DFT results

formula	space group	system	functional	remark	Seebeck coefficient at 900 K (doping 1e+18 per cm³) [μV/K]	Seebeck coefficient at 900 K (doping 1e+19 per cm³) [μV/K]	Seebeck coefficient at 900 K (doping 1e+20 per cm³) [μV/K]	Seebeck coefficient at 900 K (doping 1e+21 per cm³) [μV/K]
hexagonal BaTiS3	P63/mmc	electrons	r2SCAN+SOC	The undoped crystal's own electrons and holes change the coefficient by 10 μV/K or more up to 10²⁰ per cm³ at 300 K, up to 10²⁰ at 600 K and up to 10²⁰ at 900 K, and the second set's often at heavier doping and lower temperature too. Those values hang on the overlap, and on giving electrons and holes the same relaxation time. r2SCAN can close a real gap. HSE06 gives these bands a gap of 0.17 eV	-2	-6	-40	-76
AsPSnZn	#9	hole carriers	HSE06+SOC	-	632	436	252	108